4H-SiC in P6_3mc, #186, vanadium at the Si position, 4H structure, k site of the Si sublattice, defect charge +1, 1e20 defects per cm³, phonon-carrier scattering excluded by r²SCAN + T-matrix and Boltzmann transport (remark: this method missed its lab check on dopants that give free carriers; the defect's scattering is probably a little low) => avg. phonon-defect relaxation rate 1/τ_def (f = 2 THz) 0.18 ns⁻¹, avg. phonon-defect relaxation rate 1/τ_def (f = 3 THz) 0.97 ns⁻¹, avg. phonon-defect relaxation rate 1/τ_def (f = 4 THz) 3.6 ns⁻¹, avg. phonon-defect relaxation rate 1/τ_def (f = 6 THz) 56 ns⁻¹, avg. phonon-defect relaxation rate 1/τ_def (f = 8 THz) 130 ns⁻¹, avg. phonon-defect relaxation rate 1/τ_def (f = 12 THz) 62 ns⁻¹